{"compound": "In2GaAl3Se3S3", "space_group": "P31m, No. 157", "method": "r²SCAN+D3(BJ)", "mean electron effective mass [electron masses]": 0.53}
{"compound": "antiperovskite Mn3CuN", "space_group": "Pm-3m", "method": "r2SCAN meta-GGA", "remark": "not the ground state", "formation energy [eV per atom]": -0.34}
{"compound": "Ga3Al3Sb5As", "space_group": "P3m1", "method": "PET-MAD-S 1.6 (machine-learned potential)", "formation energy [eV per atom]": -0.27}
{"compound": "HfNiGe", "space_group": "P6_3mc, No. 186", "method": "r²SCAN+rVV10", "density of states within about 0.2 eV of the Fermi level [states/eV per atom]": 0.228}
{"compound": "N2H8AtCl", "space_group": "F-43m, No. 216", "method": "r²SCAN+D3(BJ)", "volume [Å³ per atom]": 11.9}
{"compound": "3R-WS2", "space_group": "R3m", "system": "+4.5% shear strain between [11-20] and [0001]", "method": "r²SCAN+D3(BJ)", "lowest optical phonon at the zone centre (negative if imaginary) [cm⁻¹]": 298.4}
{"compound": "InNbO4", "space_group": "Pnc2", "system": "-1.2% biaxial strain in the (001) plane", "method": "HSE06 hybrid DFT", "computed band gap [eV]": 4.97}
{"compound": "Ni2CuSn", "space_group": "I4/mmm, No. 139", "method": "HSE06 hybrid DFT", "remark": "doubtful: it includes the strain energy of another functional's geometry", "formation energy [eV per atom]": -0.17}
{"compound": "ScInBiO2", "space_group": "I4mm, No. 107", "system": "(001) plane strained biaxially by +2.4%, remaining dimensions unchanged", "method": "MACE-MPA-0 (machine-learned potential)", "lowest optical phonon at the zone centre (negative if imaginary) [cm⁻¹]": -25.89}
{"compound": "CaInAlTe4", "space_group": "P4/nbm", "method": "r²SCANh+SOC", "volume [Å³ per atom]": 33.7}
{"compound": "GaGeSb", "space_group": "R-3m", "method": "optPBE-vdW", "volume [Å³ per atom]": 28.4}
{"compound": "Cs2ThI2Br4", "space_group": "C2/m, No. 12", "method": "r²SCAN+D4", "volume [Å³ per atom]": 42.1}